{"compound": "transition state at which SiH4 silylates Zr(N(CH3)2)4 in the gas phase, yielding Zr(N(CH3)2)3(SiH3) + HN(CH3)2", "system": "singlet path", "method": "ωB97X-D3(BJ)", "magnitude of ν_imag [cm^-1]": 1367, "Zr···H separation in the additional bonding contact between the reactants [Å]": 2.18, "order of the additional zirconium-hydrogen bond between the two reacting species from Mayer analysis": 0.17, "sum of Hirshfeld charges on the atoms of the first reactant [e]": 0.16}
{"compound": "the transition state of the gas-phase abstraction Ta(CH3)3Cl2 + H → Ta(CH2)(CH3)2Cl2 + H2", "system": "doublet path", "method": "ωB97X-D3(BJ)", "magnitude of ν_imag [cm^-1]": 1513, "sum of Hirshfeld charges on the atoms of the first reactant [e]": 0.00, "total spin population on the atoms of the first reactant": 0.55}
{"compound": "the transition state of the gas-phase protolysis SiH2I2 + HBr → SiH2BrI + HI", "system": "singlet path", "method": "ωB97X-D3(BJ)", "magnitude of ν_imag [cm^-1]": 291, "sum of Hirshfeld charges on the atoms of the first reactant [e]": -0.25}
{"compound": "transition state for the protolysis reaction Al(CH3)2Cl + CH3C(O)OH → Al(CH3C(O)O)(CH3)2 + HCl in the gas phase", "system": "singlet path", "method": "ωB97X-D3(BJ)", "magnitude of ν_imag [cm^-1]": 172, "sum of Hirshfeld charges on the atoms of the first reactant [e]": 0.10}
{"compound": "transition state of the gas-phase ligand exchange Cu(dmap)2 + AlCl3 → Cu(dmap)Cl + Al(dmap)Cl2", "system": "doublet path; dmap: 1-dimethylamino-2-propoxide", "method": "ωB97X-D3(BJ)", "magnitude of ν_imag [cm^-1]": 58, "N···Al separation in the additional bonding contact between the reactants [Å]": 2.40, "order of the additional nitrogen-aluminum bond between the two reacting species from Mayer analysis": 0.32, "sum of Hirshfeld charges on the atoms of the first reactant [e]": 0.36, "total spin population on the atoms of the first reactant": 0.95}
{"compound": "fifth transition state in the aqueous cleavage of the Si-N bond of Si(NH2)3-N(SiH3)2 (a cluster model of silicon nitride) by water (helped by H3PO4)", "system": "3 further explicit waters, etchant at 1 mol/L, associative path; at this point: H transfer", "method": "B3LYP-D4/C-PCM", "magnitude of the imaginary frequency ν‡ [cm^-1]": 255}
{"compound": "transition state of the gas-phase abstraction Pt(CH3)2(cod) + O → Pt(CH2)(CH3)(cod) + OH", "system": "triplet path; cod: 1,5-cyclooctadiene", "method": "ωB97X-D3(BJ)", "magnitude of ν_imag [cm^-1]": 1828, "Pt···O separation in the additional bonding contact between the reactants [Å]": 2.28, "order of the additional platinum-oxygen bond between the two reacting species from Mayer analysis": 0.60, "C···O separation in the additional bonding contact between the reactants [Å]": 2.31, "order of the additional carbon-oxygen bond between the two reacting species from Mayer analysis": 0.13, "sum of Hirshfeld charges on the atoms of the first reactant [e]": 0.31}
{"compound": "transition state of the gas-phase abstraction Cu(iPr-amd) + O → Cu(CH3CH(CH2)NC(CH3)NCH(CH3)CH3) + OH", "system": "triplet path; iPr-amd: N,N'-diisopropylacetamidinate", "method": "ωB97X-D3(BJ)", "magnitude of ν_imag [cm^-1]": 1933, "Cu···O separation in the additional bonding contact between the reactants [Å]": 1.80, "order of the additional copper-oxygen bond between the two reacting species from Mayer analysis": 0.95, "sum of Hirshfeld charges on the atoms of the first reactant [e]": 0.46, "total spin population on the atoms of the first reactant": 1.38}